DFT results

With transition-state theory with Eckart tunneling on ωB97M-V//ωB97X-D3(BJ), we obtain for the gas-phase oxygen transfer MoCl4 + N2O → MoOCl4 + N2 (remark: this method missed its lab check on rates; spin-contaminated; needs a change of spin, so may be far slower) a log10 per-collision reaction probability (singlet PES, HPL, 100 °C) of -23.8, a log10 per-collision reaction probability (singlet PES, HPL, 200 °C) of -19.7, a log10 per-collision reaction probability (singlet PES, HPL, 300 °C) of -17.0 and a log10 per-collision reaction probability (singlet PES, HPL, 400 °C) of -15.0.
Calculations on the bimolecular gas-phase insertion step SiCl2 + SiCl4 → Si2Cl6 with CCSD(T)//ωB97X-D3(BJ) yield an enthalpy change of the reaction at 298 K of -140.4 kJ mol⁻¹.
With transition-state theory on optB88-vdW//r2SCAN+rVV10, we obtain for the reaction O-H* + MoO2Cl2 → O-MoO2Cl* + HCl at a full inhibitor layer of aniline (bound by aniline + OH* → C6H6N* + H2O; 2.7 per nm²), less one molecule per cell, on amorphous MoO3 slab with a surface OH density of 4.1 per nm², modeling the native oxide on molybdenum (1.46 nm² cell, gas at 10 Pa) (remark: not checked against measurements; a structure isn't fully relaxed; from a constrained structure, not a true saddle; one patch of a glass that a learned potential made; with estimated vibrations) an activation energy for reaction out of the adsorbed state from the Arrhenius equation at 400 °C of 0.94 eV, a log k (base 10, k in s⁻¹) for the surface reaction from the adsorbed state at 400 °C of 6.2 and a base-10 logarithm of the reverse rate coefficient in s⁻¹ at 400 °C of 9.2.
With B2GP-PLYP-D3(BJ)//ωB97X-D3(BJ), we obtain for the gas-phase dissociative electron attachment e⁻ + TaF4(OiPr) → TaF3(OiPr)⁻ + F (remark: not checked against measurements) a reaction threshold energy from thermochemistry at 0 K of 4.69 eV.
Calculations on an In atom (with a share of the trapped electrons; neighbours O at 2.03, 2.17 and 2.17 Å; nearest metal In at 2.67 Å; 4.28 Å from the defect) at interstitial H (charge -1; as a hydroxyl; nearest metals Zn at 2.5 Å, Ga at 2.6 Å, Zn at 2.6 Å, Zn at 2.6 Å and In at 2.7 Å) in a-In–Ga–Zn–O with cation ratio In:Ga:Zn = 3:1:2 with r²SCAN (remark: a learned potential made the glass; it may ionize in a larger cell; metals trap two of the electrons, and in HSE06 such forms are almost never as stable as charge +1; includes a lasting rearrangement of the glass) yield an excess s-electron population in the atomic sphere over that of the same atom in the absence of the defect of 0.18.
Calculations on an Y-atom interstitial in amorphous SiCN:H film material with hydrogen concentration of 39 at.% (charge 0, mean over cells' lowest sites) with PBEsol on r2SCAN geometries (remark: not checked against measurements; the glass is a bond-switching model; the glass settled further in some cells) yield a solution energy relative to bulk Y of 0.14 eV and a solution energy relative to an isolated Y atom of -4.48 eV.
Calculations on the reaction SiH4(g) → SiH3* + H* (dissociative adsorption) at neighbouring atoms of two dimers in one row (bare Si and bare Si) on otherwise hydrogen-covered silicon (001)-(2×1) surface (2.36 nm² cell) with r2SCAN+rVV10 (remark: the saddle may be that of another motion) yield a ZPE contribution to the surface reaction barrier E_a, referenced to the adsorbed reactant of -0.03 eV and a ΔZPE of the transition state relative to the separated reactants of 0.00 eV.
With r2SCAN+rVV10//rev-vdW-DF2, we obtain for the reaction Al(C2H5)3* → Al(C2H5)2* + C2H5* on Al/Ni-terminated NiAl(110) precovered with 6.4 Cl per nm² (0.94 nm² cell) (remark: the same calculation in rev-vdW-DF2 missed its lab check on clean surfaces' barriers; the layer rearranges into a higher form than its reference, and a lower one may exist; the search may have missed a lower arrangement of the layer; it binds differently on the clean surface) a transition-state energy relative to that on the clean surface, both referenced to the gas phase of 0.38 eV.
Calculations on the homogeneous gas reaction in which In(CH3)3 and AlH(CH3)2 swap ligands to yield InH(CH3)2 and Al(CH3)3 with ωB97X-D3(BJ) yield an entropy of reaction at 298 K and 1 bar of -13.6 J/(mol K) and a change in zero-point energy on reaction of -0.9 kJ mol⁻¹.
With r²SCAN, we obtain for a recoiling Si atom in SiC (P63mc) (4H polytype, on one of the polytype's inequivalent sites, bonded to 4 C, 192-atom cell at 0 K, kicked along [0.83 -1 0.17 -0.06], 51° from pointing at a bonded neighbour, on a line that passes 0.6 Å from the C atom 3.6 Å ahead, one trajectory after a recoil of 51.4 eV) (remark: not checked against measurements) a highest potential energy of any trajectory frame, referenced to the ideal crystal of 40.76 eV.
With harmonic transition-state theory on RPBE//rev-vdW-DF2, we obtain for the WO2Cl2* + Si* → WO2Cl* + SiCl* step on the (110) surface of W a log10 of the reverse rate coefficient in s⁻¹ per surface site at 300 °C, for unit coverages of the reacting species of 6.0.
Calculations on Gd-substituted polar orthorhombic ZrO2 with Gd on 6.25% of cation sites and 1.56% of the O sites vacant to compensate it ((111) film at -1% biaxial strain, one quasi-random Zr30Gd2O63 cell) with r2SCAN+rVV10 yield an effective coordination of Gd atoms of 7.0, a mean bond length around Gd of 2.320 angstrom, an effective coordination of Zr atoms of 6.6, a mean bond length around Zr of 2.137 angstrom, an effective coordination of O atoms of 3.4 and a mean bond length around O of 2.143 angstrom.
With optB88-vdW//r2SCAN+rVV10, we obtain for an inhibitor layer of butylphosphonic acid (bound by BuPO3H2 → PC4H10O3* + ½ H2) on bare Mo(110) slab (1.54 nm² cell) (remark: r2SCAN+rVV10 missed its lab check on layers' densities and losses; its electronic state is in doubt) a ΔE_rxn per added molecule, 5.2 → 5.9 nm⁻² of -0.95 eV and a ΔE_rxn per added molecule, 5.9 → 6.5 nm⁻² of 3.38 eV.
With PBEsol on rescaled r2SCAN geometries, we obtain for O trapped at a vacancy in Cu (Fm-3m) (remark: not checked against measurements) a common logarithm of the vacancy content per matrix atom that puts half of the O in O–vacancy complexes at 100 °C of -14.8, a common logarithm of the vacancy content per matrix atom that puts half of the O in O–vacancy complexes at 400 °C of -8.7 and a common logarithm of the vacancy content per matrix atom that puts half of the O in O–vacancy complexes at 800 °C of -6.0.
Calculations on a Zn atom (neighbours O at 1.95, 2.02, 2.03 and 2.06 Å; nearest metal Zn at 3.02 Å; 4.21 Å from the defect) at an O vacancy (charge +1; the missing O was bonded to 1 Ga and 2 Zn; nearest metals Ga at 1.8 Å, Zn at 2.1 Å, Zn at 2.3 Å, Zn at 3.2 Å and Ga at 3.4 Å) in amorphous Ga-Zn-O with Ga:Zn = 1:2 with LAK on r2SCAN geometries (remark: a learned potential made the glass; it may ionize in a larger cell; this form is never the stable one in HSE06) yield a s-channel spin population in the atom's projector augmented-wave sphere of 0.008 electrons, a p-orbital spin population in the atom's PAW sphere of 0.003 electrons and an atomic d spin population ρ_d within the PAW radius of 0.001 electrons.
With r2SCAN+rVV10//rev-vdW-DF2, we obtain for H2 on Al/Rh-terminated RhAl(110) (remark: the same calculation in rev-vdW-DF2 missed its lab check on binding energies) a harmonic free energy of adsorption at 10 Pa and 200 °C of 0.24 eV, a harmonic free energy of adsorption at 10 Pa and 300 °C of 0.44 eV and a harmonic free energy of adsorption at 10 Pa and 400 °C of 0.63 eV.
With r2SCAN+rVV10, we obtain for the reaction O-Sn(NMe2)3* + NH2 → O-Sn(NMe2)2(NMeCH2)* + NH3 (hydrogen abstraction by a radical; following O-H* + Sn(NMe2)4 → O-Sn(NMe2)3* + HNMe2; the grafted Sn is bonded to one O of the surface) on hydroxylated α-cristobalite SiO2(101) with 4.9 single silanols per nm² (1.63 nm² cell) a ZPE contribution to the surface reaction barrier E_a, referenced to the adsorbed reactant of -0.02 eV, a ΔZPE of the transition state relative to the separated reactants of 0.04 eV, a zero-point vibrational energy (ZPVE) correction to the adsorption energy of the reactant before it reacts of 0.06 eV and a zero-point vibrational energy (ZPVE) correction to the reaction energy between separated reactants and separated products of 0.03 eV.
With r2SCAN+rVV10//rev-vdW-DF2, we obtain for atomic Co adsorbed on Si-terminated CoSi2(111) precovered with 2.7 Co per nm² (1.12 nm² cell) (remark: the same calculation in rev-vdW-DF2 missed its lab check on clean surfaces; may include the slab's own magnetism) a ΔE_f (reference: Co(s)) of 0.19 eV and a ΔΔE_ads vs. clean surface (positive = weaker binding) of 0.47 eV.
With transition-state theory on optB88-vdW//r2SCAN+rVV10, we obtain for the reaction [C4H9O3P]H* + MoCl5 → [C4H9O3P]MoCl4* + HCl at a full inhibitor layer of butylphosphonic acid (bound by BuPO3H2 + OH* → PC4H10O3* + H2O; 5.4 per nm²), less one molecule per cell, on amorphous Al2O3 with 7.2 OH/nm² (1.11 nm² cell, gas at 10 Pa) (remark: not checked against measurements; a chelated product may be lower; from a constrained structure, not a true saddle; one patch of a glass that a learned potential made; the reference layer relaxed to a lower form; the slab has a lower form; the true top may be higher; with estimated vibrations) a log10 of the net rate per site in s⁻¹ at 250 °C, ignoring competing reactions of 4.1, a log10 of the net rate per site in s⁻¹ at 400 °C, ignoring competing reactions of 3.4 and a log10 of the net rate per site in s⁻¹ at 550 °C, ignoring competing reactions of 2.5.
With ωB97M-V/SMD//B3LYP-D4, we obtain for TS3 (SiH2(OH)-SnH3 + HF, Si–Sn cleavage path, SiGeSn cluster model, aq.) (3 further explicit waters, etchant at 1 mol/L, associative path; at this point: Si-Sn breaks and H transfer) a WBI of the Si–Sn bond to the leaving group of 0.67, a net atomic charge of the silicon centre from intrinsic atomic orbitals of 1.14 e and a charge of the departing Sn atom in the intrinsic atomic orbital basis of 0.14 e.
With r2SCAN + transition-state theory with r2SCAN vibrations, we obtain for substitutional Lu on the Al sublattice paired with a single Al vacancy in LuAl3 (Pm-3m) (remark: this method missed its lab check on diffusion in compounds) a log10 of the defect diffusion coefficient in cm²/s at 300 °C of -12.1.
Calculations on the reaction tmm* → CH2C(CH)CH2* + H* on Si-terminated tetragonal WSi2(112) (tmm: trimethylenemethane) with harmonic transition-state theory on optB88-vdW//rev-vdW-DF2 (remark: the same calculation in rev-vdW-DF2 missed its lab check on barriers) yield a log10(k_1/s⁻¹), forward step, T = 200 °C of -0.2, a log10(k_1/s⁻¹), forward step, T = 300 °C of 2.1, a log10(k_1/s⁻¹), forward step, T = 400 °C of 3.7 and a log10 of the reverse rate coefficient in s⁻¹ per surface site at 300 °C, for unit coverages of the reacting species of 3.4.
Calculations on the reaction 2 RuAl(s) + Ru(dmbd)(CO)3(g) → Al2O3(s) + 3 Ru(s) + 13/2 C(s) + 5/2 CH4(g) (dmbd: 2,3-dimethylbutadiene) with rev-vdW-DF2 (remark: this method missed its lab check, putting depositions too far uphill) yield a ΔE_elec of reaction of -11.06 eV, a reaction free energy ΔG(T = 200 °C, p_i = 1 bar for each gas) of -11.17 eV, a reaction free energy ΔG(T = 300 °C, p_i = 1 bar for each gas) of -11.17 eV and a reaction free energy ΔG(T = 400 °C, p_i = 1 bar for each gas) of -11.16 eV.
Calculations on CHC adsorbed on N-terminated ε-TaN(10-11) with optB88-vdW//rev-vdW-DF2 (remark: the same calculation in rev-vdW-DF2 missed its lab check) yield a formation energy referenced to gas-phase CH4 and H2 of 1.85 eV.